Computed values

With r2SCAN with HSE06 band edges, we obtain for interstitial H in TaRuSb (space group F-43m) (in the growth that favours it most) a defect formation enthalpy with the Fermi energy at midgap of 1.34 eV.
With HSE, we obtain for the (203̄) CdCl₂O₂Pb₂ surface (space group C2/m) (terminated by Cl over Pb, Cd and O, from the bulk band edges) a CBM depth below vacuum of 3.29 eV.
With r²SCAN, we obtain for the (311) R-Nb₂O₅ surface (space group C2/m) (terminated by half a layer of O over half a layer of Nb, half a layer of O and O, from the bulk band edges) an IP of 8.71 eV. In experiments on Nb2O5 (phase not stated), the ionisation energy is 7.79 eV.
Calculations on N on O's site in Ba2MgSi2O7 (space group C2/c) (site 4e at 0 0.33 0.25, in the growth that favours it most) with r2SCAN with HSE06 band edges yield a defect formation energy at the valence band maximum (q = +1) of 1.11 eV, a defect formation energy at the valence band maximum (q = 0) of 2.08 eV and a defect formation energy at the valence band maximum (q = -1) of 4.46 eV.
With r²SCAN, we obtain for the (10-11) surface of Y3Pd4 (space group R-3) (ending in Pd over Y, Pd and Y and, on the other side, ending in Pd over Y, Y, Pd and Pd) a surface energy γ̄ (mean of top and bottom surfaces) of 1.38 J/m² and an average isotropic surface stress (positive = tensile) of 1.3 N/m.
With r2SCAN+U, we obtain for a random solid solution of Ti₀.₅V₃.₅O₇ (space group P1) a ΔE_mix of -18.4 meV atom⁻¹, a regular solution parameter Ω of -0.462 eV per shared site, a net magnetic spin moment μ_spin of 0.50 μB/atom, a crystallographic density Dx of 4.63 g/cm3 and a (V − V_Vegard)/V_Vegard of -0.1 %.
With DD-RSH-CAM, we obtain for interstitial H in GeNbRh (space group F4̄3m) a (1+/0) donor level above the valence band of 1.06 eV and a donor ionization energy (1+/0) of 0.00 eV.
With r2SCAN+rVV10, we obtain for the (101̄) AgO₈S₂Se surface (space group C2/m) (terminated by O over 2 O, from the bulk band edges) an IP of 7.16 eV.
With r2SCAN+rVV10, we obtain for the (100) O₆Sn₃W surface (space group C2/c) (terminated by 0.5 Sn (out of Sn₂O) over half a layer of O, half a layer of O, O, Sn₁.₅O (out of Sn₂O) and SnW, from the bulk band edges) an IP of 5.51 eV.
With r2SCAN with HSE06 band edges, we obtain for interstitial Cu in 4BS (O₈Pb₅S) a number of unpaired electrons in the +2 charge state of 1, a number of unpaired electrons in the +1 charge state of 0.00, a number of unpaired electrons in the 0 charge state of 1 and a number of unpaired electrons in the -1 charge state of 0.00.
Calculations on CdClF₂Tl (space group P4mm) with r2SCAN+rVV10 yield a Cd–F nearest-neighbor distance of 2.22 angstrom, a Cd–Cl nearest-neighbor distance of 2.53 angstrom and a Tl–F nearest-neighbor distance of 2.82 angstrom.
With r²SCAN, we obtain for the (110) surface of WO3 (space group Pbcn) (ending in WO0.5 (out of WO) over 0.5 O (out of WO) and 2 O) a γ_surf of 0.57 J/m².
Calculations on a neutral B-site vacancy in B₂In₂Ir₅Zn (space group P4/mbm) (B-rich chemical potentials) with r²SCAN yield a defect formation energy (no ionic relaxation) of 0.64 eV and a change in net magnetisation of 0.0 μ_B.
Calculations on a substitutional N impurity at the O site in double perovskite MgO₆Sr₂U (4e site (0.18, 0.21, 0.46)) with DD-RSH-CAM (remark: further charges may be stable) yield a (3+/2+) triple donor level above the valence band of 0.98 eV, a (3+/2+) triple donor level below the conduction band of 4.85 eV, a (2+/1+) double donor level above the valence band of 2.63 eV, a (2+/1+) double donor level below the conduction band of 3.19 eV, a (1+/1-) transition level above the valence band of 2.69 eV and a (1+/1-) transition level below the conduction band of 3.14 eV.
With r²SCAN, we obtain for the (110) FO₇Sb₃ surface (space group Cmmm) (terminated by half a layer of F over O) a F surface-atom displacement along the outward normal, referenced to the slab center of 0.60 angstrom.
With r2SCAN+rVV10 with HSE06 band edges, we obtain for a substitutional N impurity at the S site in In₂S₄Sr (space group Fddd) (32h site at (0.01, 0.0, 0.16)) an emission bandwidth at 300 K for electron capture by a center of charge 0 of 0.47 eV.
With DD-RSH-CAM, we obtain for Mg on Cu's site in AgCu2TaSe4 (space group P-42m) (remark: further charges may be stable) a (1+/0) donor level above the valence band of 1.99 eV and a donor ionization energy (1+/0) of 0.82 eV.
With r²SCAN, we obtain for the (100) L21 AlCo₂V surface (terminated by half a layer of Co over VAl) a WF of 4.30 eV.
Calculations on Bi₂I₂SSe (space group Pm) with r2SCAN+rVV10 yield a ΔV_vac across the monolayer of 0.14 eV, a monolayer thickness between outermost atomic centers of 4.03 angstrom, an interlayer spacing in the crystal of 6.78 angstrom and a minimum interlayer atom–atom distance of 3.85 angstrom.
Calculations on a Se-site vacancy in S₂Sc₂Se (space group Immm) (growth conditions giving the lowest defect formation energy) with r2SCAN with HSE06 band edges (remark: further charges may be stable) yield a defect formation enthalpy with the Fermi energy at midgap of 1.26 eV.
Calculations on a substitutional B impurity at the Si site in low cordierite Al₄Mg₂O₁₈Si₅ (4a position with (x, y, z) = (0, 0, 0.25)) with r2SCAN with HSE06 band edges (remark: further charges may be stable) yield an acceptor ionization energy (0/1-) of 2.82 eV and a (0/1-) acceptor level below the conduction band of 3.91 eV.
Calculations on a neutral Co-site vacancy in CoGeMn₂ (space group Imm2) (Co-rich chemical potentials) with r²SCAN yield a change in net magnetisation of 1.2 μ_B.
Calculations on an O-site vacancy in diopside-type CaGe₂MgO₆ (frac. coords [0.14, 0.26, 0.66], Wyckoff symbol 8f) with DD-RSH-CAM (remark: further charges may be stable) yield a (2+/0) transition level above the valence band of 4.21 eV and a (2+/0) transition level below the conduction band of 2.94 eV.
Calculations on a neutral Ti-site vacancy in ordered Hf₀.₅Ti₁.₅P (space group I4mm) (Wyckoff position 4b (0, 0.5, 0.18), in the Ti-rich limit) with r²SCAN yield a defect formation energy (no ionic relaxation) of 1.72 eV.